Computed values

## In2AlN3 (space group No. 156), -1% biaxial strain in the (0001) plane
r²SCAN results
remark: without LO-TO splitting
highest zone-center phonon: 764 cm⁻¹

## Mo3Rh5 (space group No. 38)
PBEsol results
remark: without LO-TO splitting
highest zone-center phonon: 246 cm⁻¹

## Ba2Zn2OSe2F2 (space group No. 139)
r²SCAN results
remark: without LO-TO splitting
highest zone-center phonon: 339 cm⁻¹

## Ca3AsBrCl2 (space group P4/mmm)
r²SCAN results
remark: without LO-TO splitting
highest zone-center phonon: 247 cm⁻¹

## SrNbNO2 (space group No. 46)
r²SCAN results
remark: without LO-TO splitting
highest zone-center phonon: 960 cm⁻¹

## RbMgRhCl6 (space group P312)
r²SCAN+D3(BJ) results
remark: without LO-TO splitting
highest zone-center phonon: 339 cm⁻¹

## Ta3Nb2 (space group No. 166), on the lattice of Ta3Mo2
PBEsol results
remark: without LO-TO splitting
highest zone-center phonon: 208 cm⁻¹

## SrZrPd2 (space group No. 123)
r²SCAN results
remark: without LO-TO splitting
highest zone-center phonon: 178 cm⁻¹